First-principles data

CoCuSn₂ (P-3m1), Co-site Zn, dopant: Zn, 25% | DFT (r2SCAN) | lattice constant a: 4.058 Å | lattice constant c: 5.067 Å | mean distance from the doped site to its 8 nearest neighbours: 2.694 Å | change in volume per atom: 2.954 %
cubic aluminum antimonide(110) surface, slab thickness = 8.7 Å | PBE+D3(BJ) | ionization energy: 4.70 eV; vs measured: ionisation energy = 5.22 eV (single crystal, (110) face, 2e+17 carriers per cm³, 300 K, p-type, photoemission threshold)
FeS (P4/nmm) | rev-vdW-DF2 | density of states within about 0.2 eV of the Fermi level: 0.528 states/eV per atom | mean Fermi velocity: 3.122 10⁵ m/s
IrCu(110) surface (P4/mmm), slab thickness = 7.5 Å | DFT (PBE) | work function: 5.21 eV
tr6-calcium disilicide, neutral Si-site vacancy (site 1 of 2), 24-atom supercell | DFT (r2SCAN) | mean outward shift of the defect site's first shell of neighbours: -0.352 Å | largest shift of a host atom: 0.399 Å
GaAlSb₂ (P3m1), neutral Sb antisite on the Ga site (site 2 of 3), 36-atom supercell, referenced to the pure elements | SevenNet-l3i5 (machine-learned potential) | formation energy: 1.12 eV
PtSSe (P2₁/m), ultrathin sheet, 1 ML | PBE+D3(BJ) | ionization energy: 5.87 eV
YTaBr5Cl3 (P1) | PET-OMat-S+D3(BJ) (machine-learned potential) | formation energy: -1.70 eV/atom
zirconium disulfide, ultrathin sheet | DFT (PBEsol) | electron affinity: 5.35 eV
MoRuGe2 (P21) | PET-OMat-S (machine-learned potential) | volume: 15.1 Å³/atom
fluorite-type Al₂Cu, neutral interstitial C atom, 24-site supercell, μ_Al at the Al-rich limit | DFT (LDA) | formation energy: 3.06 eV
Na3Ag2Cl5 (Immm) | PBE+D3(BJ) (remark: doubtful) | hole mass (harmonic mean over directions): 1.206 m_e